{"formula": "In/TiN(111) (single adatom, 1 ML NH adsorbed at next-layer N sites)", "xc": "r²SCAN+rVV10", "remark": "an idealized termination", "nearest-neighbor N distance at the lowest-energy site [Å]": 2.38, "elevation above the unadsorbed surface's outermost atom at the energetically lowest site [Å]": 0.71, "Bader charge at the preferred adsorption site [e]": 0.64, "adatom spin moment magnitude (Hirshfeld) at the preferred adsorption site [Bohr magnetons]": 0.00}
{"formula": "single Hf adatom on monolayer h-BN", "xc": "r²SCAN+rVV10", "nearest-neighbor N distance at the lowest-energy site [Å]": 2.54, "elevation above the unadsorbed surface's outermost atom at the energetically lowest site [Å]": 2.13, "Bader charge at the preferred adsorption site [e]": 0.42, "adatom spin moment magnitude (Hirshfeld) at the preferred adsorption site [Bohr magnetons]": 1.26}
{"formula": "Zr adatom on bare AlN(10-10)", "xc": "r²SCAN+rVV10", "remark": "the program warned about an electronic state", "d_min(adatom–N) at the saddle point of the lowest-energy hopping path [Å]": 1.91, "adatom height at the transition state of the easiest hop, relative to the clean surface's outermost atom [Å]": 1.82, "net atomic charge from Bader analysis at the saddle of the easiest hop [e]": 0.92, "unsigned Hirshfeld spin moment of the adatom in the transition state for the easiest hop [Bohr magnetons]": 0.82}